{"compound": "V₅NbTl₂O₁₆", "space_group": "P2₁/m", "method": "a learned potential, on slabs that it relaxed and DFT didn't", "⟨γ⟩_Wulff (MLIP-relaxed slabs, not DFT-relaxed) [J m-2]": 0.40, "relative area of the predominant {hkl} family on the equilibrium crystal shape (ECS), from MLIP-optimized slabs without DFT reoptimization [%]": 32, "flatness of the Wulff construction from slabs optimized with a machine-learned interatomic potential and not with DFT": 2.08, "Wulff shape elongation (MLIP-relaxed slabs, no DFT relaxation)": 1.08, "ECS sphericity from MLFF-relaxed slabs without DFT relaxation": 0.84}
{"compound": "NaLi2Sr8Cu2Si4Cl5", "space_group": "R-3m", "method": "a learned potential, on slabs that it relaxed and DFT didn't", "⟨γ⟩_Wulff (MLIP-relaxed slabs, not DFT-relaxed) [J m-2]": 0.55, "relative area of the predominant {hkl} family on the equilibrium crystal shape (ECS), from MLIP-optimized slabs without DFT reoptimization [%]": 43, "flatness of the Wulff construction from slabs optimized with a machine-learned interatomic potential and not with DFT": 1.84, "Wulff shape elongation (MLIP-relaxed slabs, no DFT relaxation)": 1, "ECS sphericity from MLFF-relaxed slabs without DFT relaxation": 0.86}
{"compound": "IrPt₅CsTe₂S₁₀", "space_group": "P2/m", "method": "a learned potential, on slabs that it relaxed and DFT didn't", "⟨γ⟩_Wulff (MLIP-relaxed slabs, not DFT-relaxed) [J m-2]": 0.30, "relative area of the predominant {hkl} family on the equilibrium crystal shape (ECS), from MLIP-optimized slabs without DFT reoptimization [%]": 72, "flatness of the Wulff construction from slabs optimized with a machine-learned interatomic potential and not with DFT": 6.01, "Wulff shape elongation (MLIP-relaxed slabs, no DFT relaxation)": 1.01, "ECS sphericity from MLFF-relaxed slabs without DFT relaxation": 0.57}
{"compound": "Bi₃Gd₃Ca₂TeO₁₃", "space_group": "C2/m", "method": "a learned potential, on slabs that it relaxed and DFT didn't", "⟨γ⟩_Wulff (MLIP-relaxed slabs, not DFT-relaxed) [J m-2]": 0.54, "relative area of the predominant {hkl} family on the equilibrium crystal shape (ECS), from MLIP-optimized slabs without DFT reoptimization [%]": 40, "flatness of the Wulff construction from slabs optimized with a machine-learned interatomic potential and not with DFT": 1.23, "Wulff shape elongation (MLIP-relaxed slabs, no DFT relaxation)": 1.75, "ECS sphericity from MLFF-relaxed slabs without DFT relaxation": 0.80}